Task: estimate the HSE06 (partly with r2SCAN force constants) + T-matrix and Boltzmann transport result for a substitutional I dopant (I_C) in cubic diamond (C) (net charge +1 per defect, number density 1 x 10^20/cm^3, scattering by free charge carriers excluded) (remark: the same calculation in r2SCAN missed its lab check on dopants that give free carriers; from a small supercell, whose images affect the defect strongly; the force constants are rough).
Answer: mean phonon-defect scattering rate from the mass change alone (4 THz) 7.0 ns⁻¹, mean phonon-defect scattering rate from the mass change alone (6 THz) 140 ns⁻¹, mean phonon-defect scattering rate from the mass change alone (8 THz) 900 ns⁻¹, mean phonon-defect scattering rate from the mass change alone (12 THz) 100 ns⁻¹, mean phonon-defect scattering rate from the mass change alone (16 THz) 60 ns⁻¹ and mean phonon-defect scattering rate from the mass change alone (24 THz) 75 ns⁻¹

Q: What does PBEsol on r2SCAN+rVV10 geometries give for rutile-structured TiO2 with 2 yttrium substituted for titanium and 1 missing oxygen atom per 12 formula units (lowest-energy configuration in the search, zero-stress geometry, symmetry P1, a ≤ b along the parent rutile axes) (remark: not checked against measurements; the rutile cell can't hold a distortion that may lower it)?
A: The mean Born effective charge of O along a is -2.69 e, the mean Born effective charge of O along b is -2.70 e and the mean Born effective charge of O along c is -3.11 e.

Q: What does DFT-HSE06 give for self-trapped holes (a peroxide at charge +2) in amorphous In-Ga-Zn oxide (In:Ga:Zn = 1:2:1) (on atoms within a few Å of an O site at the top of the valence band, originally bonded to Ga at 1.78 Å, Zn at 1.96 Å, In at 2.02 Å, Fermi level at the conduction band minimum, against the perfect film) (remark: a learned potential made the glass; not checked against measurements, and a related check on crystals missed; a single hole may be bound too weakly; one site in one model)?
A: The formation energy (charge +1) is 2.03 eV.

Task: estimate the transition-state theory on rev-vdW-DF2//r2SCAN+rVV10 result for the reaction Mo(CO)6 → Mo(CO)5* + CO at a full inhibitor layer of CF3COOH (bound by CF3COOH + NH2* → C2O2F3* + NH3; 3.4 per nm²) on amorphous Si3N4 surface with 4.3 NH2 nm⁻² and 4.3 NH nm⁻² (cell footprint 1.16 nm², gas pressure set to 10 Pa) (remark: not checked against measurements; from a constrained structure, not a true saddle; its edge-sharing tetrahedra may be unusually reactive; one patch of a glass that a learned potential made; the slab has a lower form; with estimated vibrations).
Answer: log10 of the rate constant of the reaction from the adsorbed state in s⁻¹ (250 °C) -6.8

Q: What does r2SCAN + Boltzmann transport with a constant mean free path give for GeP3 (R-3m) (r2SCAN structure) (remark: not checked against measurements)?
A: The transverse orbital magnetoresistance Δρ/ρ (averaged over three axes, with field times mean free path at 100 T nm) is 0.69 %, the transverse orbital magnetoresistance Δρ/ρ (averaged over three axes, with field times mean free path at 1000 T nm) is 24 %, the longitudinal orbital magnetoresistance Δρ/ρ (averaged over three axes, with field times mean free path at 100 T nm) is 0.38 % and the longitudinal orbital magnetoresistance Δρ/ρ (averaged over three axes, with field times mean free path at 1000 T nm) is 15 %.

Q: What does transition-state theory on HSE06-D3(BJ)//r2SCAN+rVV10 give for the reaction MeSH → SMe* + H* (by S-H scission; MeSH = methanethiol) on amorphous Al2O3 with 7.2 OH per nm² (1.11 nm² cell, gas at 10 Pa) (remark: r2SCAN+rVV10 missed its lab check on sticking probabilities; one patch of a glass that a learned potential made; the product can fall back, so it assumes a further step that takes 1 s; the slab has a lower form; with estimated vibrations)?
A: The log10 of the net rate per site in s⁻¹, ignoring competing reactions (150 °C) is -8.3, the log10 of the net rate per site in s⁻¹, ignoring competing reactions (250 °C) is -9.0, the log10 of the net rate per site in s⁻¹, ignoring competing reactions (350 °C) is -9.5 and the log10 of the net rate per site in s⁻¹, ignoring competing reactions (450 °C) is -9.9.

Q: What does DFT-r2SCAN give for GaAs (F-43m) ((111)[11-2] shear with a fixed superimposed hydrostatic pressure of 4 GPa, other stresses relaxed to their hydrostatic values, stress and strain in excess of the hydrostatic preload)?
A: The distance between the Ga-As neighbours that the load stretches most (at 17.5% shear strain) is 2.448 Å, the distance between the Ga-As neighbours that the load stretches most (at 21% shear strain) is 2.455 Å, the distance between the Ga-As neighbours that the load stretches most (at 24.5% shear strain) is 2.462 Å, the distance between the Ga-As neighbours that the load stretches most (at 28% shear strain) is 2.467 Å, the distance between the Ga-As neighbours that the load stretches most (at 31.5% shear strain) is 2.473 Å and the distance between the Ga-As neighbours that the load stretches most (at 35% shear strain) is 2.480 Å.

Q: What does optB88-vdW//rev-vdW-DF2 give for the reaction ZnCl* + H* → Zn* + HCl* on Co(0001) (remark: the same calculation in rev-vdW-DF2 missed its lab check; probably too high; only an estimate, as no saddle converged)?
A: The activation barrier from the separately adsorbed reactants is 1.72 eV.

Task: estimate the ωB97M(2)//PBE0-D3(BJ) result for the gas-phase reaction MoF4 + H2 → MoHF3 + HF (remark: not checked against measurements; oxidative addition wasn't searched).
Answer: activation enthalpy at 298 K (one step, from separated reactants) 125.7 kJ/mol

Q: What does CCSD(T)//ωB97X-D3(BJ) give for the gas-phase dissociative electron attachment e⁻ + TeHI → TeI⁻ + H (remark: not checked against measurements)?
A: The thermochemical threshold energy at 0 K is 0.15 eV.

Task: estimate the rev-vdW-DF2 result for MoO2(NH)Cl2* dissociation to MoO2Cl2* + NH* on β-Mo2N(001) (Mo/N termination) (remark: this method puts whole depositions too far uphill).
Answer: reaction energy (each species adsorbed separately) -1.49 eV

Task: estimate the DFT-r2SCAN result for an O atom (bonded to 2 In and 1 Ga; 2.60 Å from the defect) at interstitial H (charge -1; as a hydroxyl; nearest metals In at 2.6 Å, Zn at 2.7 Å, In at 2.7 Å, Ga at 3.0 Å and Ga at 3.1 Å) in a-InGaZnO4 (low density, 4.75 g/cc) (remark: such values missed their lab check; a learned potential made the glass; metals trap two of the electrons, and in HSE06 such forms are almost never as stable as charge +1).
Answer: quadrupole coupling C_Q of ¹⁷O 5.69 MHz and field-gradient asymmetry η 0.23

Task: estimate the transition-state theory on rev-vdW-DF2//r2SCAN+rVV10 (no better than guessing on published processes) result for the initial uptake of bis(ethylcyclopentadienyl)ruthenium after the inhibitor methanethiol (100 Pa; a layer with a one-molecule gap in each cell wherever it stays) on bare Cu(111) versus methylated amorphous SiO2 (a model of SiOCH), with 2.8 Si-CH3 and 1.4 OH per nm² (precursor partial pressure 10 Pa) (remark: this method missed its lab check on sticking probabilities; first steps on ideal surfaces, not a film's selectivity; one patch of a glass that a learned potential made; the limits are for a further step that takes 1 s or no time; the slab may have a lower form; this approach missed its lab check on selectivity).
Answer: lower limit of log10 of the uptake rate on Cu(111) over that on SiOCH (150 °C) 1.2 and upper limit of log10 of the uptake rate on Cu(111) over that on SiOCH (150 °C) 4.1

Task: estimate the HSE06 (partly with r2SCAN force constants) + T-matrix and Boltzmann transport result for a substitutional S impurity at the N site (S_N) in GaN (+1 charge state, 1 × 10²⁰ defects per cm³, excluding scattering by free carriers, isotropic average) (remark: the same calculation in r2SCAN missed its lab check on dopants that give free carriers; the defect's scattering is probably a little low).
Answer: lattice thermal conductivity at 300 K (with only the defect's force-constant change) 168 W/(m K)

Q: What does r2SCAN ΔSCF on r2SCAN+rVV10 geometries give for an O atom (in O3Ru; bonded to Ru, and to Al and Ru of the surface) of reacted RuO4 (split into O2Ru (on Al and Ru) and 2 × O (on Al and Ru)) on clean (110) surface of RuAl (surface concentration Γ = 1.00 nm⁻²) (remark: not checked against measurements; other products may be lower)?
A: The core-level O 1s binding-energy shift (relative to O bonded to Ru in gaseous RuO4, after adding the adsorbate-free surface's work function) is -4.64 eV, the initial-state part of the O 1s shift (relative to O bonded to Ru in gaseous RuO4, after adding the adsorbate-free surface's work function) is -1.74 eV and the final-state (screening) part of the O 1s shift (relative to O bonded to Ru in gaseous RuO4, after adding the adsorbate-free surface's work function) is -2.90 eV.

Q: What does RPBE//rev-vdW-DF2 give for the elementary step SiH2OC(CH3)(CHC(CH3)(O))(ads) → acac(ads) + SiH2(ads) on the Rh(211) surface (acac: acetylacetonate) (remark: the barrier may be too low, as DFT didn't follow the whole path)?
A: The activation barrier from the adsorbed reactant is 0.59 eV.

Q: What does transition-state theory on rev-vdW-DF2//r2SCAN+rVV10 give for the reaction Hf(NMe2)4 → C8H23HfN4* + H* (by C-H scission; Hf(NMe2)4 = tetrakis(dimethylamido)hafnium) at a full inhibitor layer of thiophene (bound by thiophene → C4H4S*; 2.7 per nm²), less one molecule per cell, on bare tungsten(110) (cell footprint 1.48 nm², gas pressure set to 10 Pa) (remark: not checked against measurements; with estimated vibrations)?
A: The Arrhenius activation energy of the reaction from the adsorbed state (250 °C) is 0.45 eV, the log10 of the rate constant of the reaction from the adsorbed state in s⁻¹ (250 °C) is 4.1, the log10 of the reverse rate constant in s⁻¹ (250 °C) is 3.1 and the log10 of the reaction probability per collision (250 °C) is -7.0.

Task: estimate the LAK on r2SCAN geometries result for an O atom (bonded to 4 In at 2.14 to 2.26 Å) in In-Ga-Zn oxide (amorphous, 5:1:3 metal atomic ratio) (defect-free, melt-quenched sample 2) (remark: such values missed their lab check; a learned potential made the glass).
Answer: quadrupole coupling C_Q of ¹⁷O -2.50 MHz

Task: estimate the dielectric-dependent range-separated hybrid r2SCAN result for Al_W in free-standing monolayer 2H-WSe2 (remark: such values missed their lab check).
Answer: transition level above valence band (+1/0) 0.27 eV, transition level below conduction band (+1/0) 2.30 eV, transition level relative to the vacuum level (+1/0) -5.49 eV, transition level above valence band (0/-1) 1.38 eV, transition level below conduction band (0/-1) 1.20 eV and transition level relative to the vacuum level (0/-1) -4.39 eV

Q: What does r2SCAN+rVV10 give for wurtzite AlN co-doped with Mg (8.33% of cation sites) and Si (8.33% of cation sites) ((0001) film, equibiaxial strain 0%, one SQS realization, cell contents Al40Mg4Si4N48)?
A: The mean Bader charge of Al is 2.50 e, the mean Bader charge of Mg is 1.69 e, the mean Bader charge of Si is 3.14 e and the mean Bader charge of N is -2.49 e.

Task: estimate the r2SCAN on r2SCAN+rVV10 geometries result for an La_Hf–V_O pair at the 180° domain wall lying in the (100) plane of the polar o-phase (Pca2₁) of Hf0.5Zr0.5O2 (with the tetragonal pattern reversed and the polar layers in register, cations ordered in planes that alternate along c, charge +1, defect at (0, 0, 0) and (0.25, -0.25, 0.25) of the non-polar parent's cell, 3-fold O site, one defect per 51 Å² of wall, wall moving with oxygen crossing the cation plane) (remark: not checked against measurements; the defect changes its form as the wall passes; a layer can be half reversed, so the wall's places are only nominal; the defect's form is only metastable; the wall slides freely from some places; a well on the path isn't counted; uncorrected for its images' field, which can attract the wall).
Answer: highest overall climb for the wall to pass the defect (easier direction) 1.644 eV and highest overall climb for the wall to pass the defect (harder direction) 1.671 eV

Q: What does LC-ωPBE-D3(BJ)/SMD//B3LYP-D4 with no outer waters give for the aqueous conversion of [Y(HO2)(H2O)6]²⁺ (distorted dodecahedral, singlet, ligand bound by 1 O and 1 OH, protonated at coordinated O) to [Y(HO2)(H2O)8]²⁺ (capped square antiprismatic, singlet, ligand bound by 1 O, protonated at O) (balanced by liquid water; ligand, in any protonation state: peroxide) (remark: not checked against measurements)?
A: The standard Gibbs energy change at 25 °C is 47.9 kJ/mol.

Q: What does CCSD(T)//ωB97X-D3(BJ) give for Cl⁻ production by DEA to gas-phase MoH2Cl2 with MoH2Cl as the neutral fragment (remark: not checked against measurements)?
A: The thermochemical threshold energy at 0 K is 0.45 eV.

Task: estimate the DFT-r2SCAN result for oxygen vacancy in amorphous In–Ga–O (In:Ga = 2:1) (sample of 30 electron-trapping sites, Fermi energy at the conduction band edge) (remark: a learned potential made the glass; not checked against measurements).
Answer: share of sites whose stable charge is +2 97 % and share of sites whose stable charge is 0 3 %

Task: estimate the LC-ωPBE-D3(BJ)/SMD//B3LYP-D4 with no outer waters result for the aqueous conversion of [GaF5]²⁻ (trigonal bipyramidal, singlet) to [GaF5(H2O)]²⁻ (octahedral, singlet) (reaction balanced with liquid water) (remark: not checked against measurements).
Answer: standard Gibbs energy change at 25 °C 17.6 kJ/mol

Task: estimate the r2SCAN on PBEsol geometries result for randomly placed Co vacancies in CoSi (P213) (3.1 per 100 lattice sites, or 6% of the Co sites).
Answer: rough share of the projected density of states at the Fermi level (on Co) 94 % and rough share of the projected density of states at the Fermi level (on Si) 6 %

Q: What does DFT-PBEsol give for a perovskite cell of 8 SrTiO3 units with 3 of its strontium atoms replaced by calcium (single SQS, zero stress, space group Pm, pseudocubic axes a ≤ b ≤ c) (remark: not checked against measurements; the perovskite cell's tilts and polarity may come from its cation order; the cell is polar, so this may be a frozen ferroelectric's response; omits the quantum motion that keeps real SrTiO3 non-polar; includes local shifts around the defects)?
A: The ionic polarization from formal charges is 16.5 μC/cm².

Q: What does rev-vdW-DF2 give for the reaction Ti(NH)I3* → TiI3* + NH* on N/Ti-terminated TiN(100)?
A: The Ti-N distance in the transition state (breaking bond) is 3.63 Å, the magnitude of the transition state's imaginary frequency (rigid slab) is 149 cm-1, the net Bader charge on the adsorbate in the transition state is -1.07 e and the zero-point correction to the forward barrier is -0.04 eV.

Task: estimate the DLPNO-CCSD(T)/CBS//B3LYP-D4 plus ωB97M-V/SMD solvation result for the reaction of the OH⁻ anion with Ga(OH)2(H2O)–PH2 (model compound for GaP) that cleaves the Ga–P linkage in water (explicit solvation by 3 extra waters, 1 molar etchant, hydrolytic mechanism) (remark: this method missed its lab check; in ωB97M-V/SMD it lies below a neighboring minimum, so is no barrier from that side; includes the metal's uptake of water; the metal may hold too few waters).
Answer: Gibbs energy of the second transition state relative to the separated reactants (H transfer, 25 °C) 19.6 kJ/mol

Task: estimate the DFT-HSE06 result for a N–H defect pair (N_C–H_i) in 4H-SiC (P6_3mc) (4H polytype, charge +1, spin 1/2, on the quasi-cubic site of C, about Cs symmetry, nucleus: Si with 4 C at 1.88 to 1.90 Å, 3.94 Å from the atom with the most spin, mean of 2 alike) (remark: this charge is never the stable one; the isotropic part lacks core polarization).
Answer: principal ²⁹Si hyperfine value (smallest in size) -23.6 MHz, principal ²⁹Si hyperfine value (middle in size) -23.9 MHz and principal ²⁹Si hyperfine value (largest in size) -36.6 MHz

Q: What does PBE0-D3(BJ) give for gaseous [AlCl2(OAc)]2?
A: The shortest Al-Cl distance (centre to ligand) is 2.088 Å, the longest Al-Cl distance (centre to ligand) is 2.106 Å, the shortest Al-O distance (centre to ligand) is 1.786 Å, the longest Al-O distance (centre to ligand) is 1.819 Å, the intrinsic atomic orbital charge on the central Al is 1.15 e and the Bader charge on the central Al is 2.50 e.

Q: What does r2SCAN+rVV10//rev-vdW-DF2 give for the dissociation step Ni(CO)4(ad) → Ni(CO)3(ad) + CO(ad) on Ni/Si-terminated NiSi(111) precovered with 5.2 × 10¹⁴ Si atoms/cm² (cell cross-section 1.16 nm^2) (remark: this method puts whole depositions too far uphill; the surface itself rearranges; an adsorbed state may be short-lived)?
A: The reaction energy (each species adsorbed separately) is -0.97 eV.